Simulation summary

compound & space group & system & functional & average nearest-neighbor distance [angstrom] & extent of the slab's atomic coordinates along the surface normal [angstrom] & shortest interatomic distance [angstrom] \\
\hline
orthorhombic Ti2HfCN2 & Immm & (010) surface plane, slab thickness = 8.9 Å & GGA-PBE & 2.119 & 6.697 & 2.019 \\